Calculated properties

Calculations on ordered TiCl1.5I1.5 in Pm with r2SCAN+rVV10 yield a net magnetic moment of 0.01 μB per atom.
With PBEsol, we obtain for NbTa2VO8 in Imm2 a net magnetic moment of 0.25 μB per atom.
Calculations on Pd2MnNiO4 in C2/m (on the lattice of Pd2CoNiO4) with HSE06 yield a net magnetic moment of 0.62 μB per atom.
With PBE, we obtain for beta-MnO2 in P42/mnm (-1.5% biaxial strain in the (100) plane) a net magnetic moment of 0.00 μB per atom.
Calculations on Co2RhIr in R-3m ([0001], [1-100] shear strain component = +2.25%) with PBE yield a net magnetic moment of 0.90 μB per atom.
With PBE+U, we obtain for V4MnMgO8 in Imm2 a net magnetic moment of 0.36 μB per atom.
Calculations on Fe2PtPdNi4 in Pmmm with PBEsol yield a net magnetic moment of 1.15 μB per atom.
With PBE, we obtain for MnVB4 in Pmmm (biaxially strained by +1.2% in the (100) plane) a net magnetic moment of 0.28 μB per atom.
With PBE, we obtain for CaCu5-type LaNi5 in P6/mmm (+1% biaxial strain in the (0001) plane) a net magnetic moment of 0.15 μB per atom.
With PBE, we obtain for CuPtCoTi in Pmmm (in the TiCoPtAl lattice) a net magnetic moment of 0.00 μB per atom.
With LAK, we obtain for BaSr2Mn3O9 in P-3m1 (remark: not the ground state) a net magnetic moment of 0.61 μB per atom.
Calculations on MnFe2 in Fmmm with AM05 yield a net magnetic moment of 1.63 μB per atom.
Calculations on Co3Nb3Ge2Si in P-62m (biaxially strained by -2% in the (10-10) plane) with PBE yield a net magnetic moment of 0.17 μB per atom.
Calculations on MnCsP in P4/nmm (alternating spin-up and spin-down (100) planes) with PBEsol yield a net magnetic moment of 0.00 μB per atom.
Calculations on Tl2HgNi9 in I4mm with PBE yield a net magnetic moment of 0.16 μB per atom.
With TPSS, we obtain for MnTiO3 in R3c (at 2 GPa) a net magnetic moment of 0.00 μB per atom.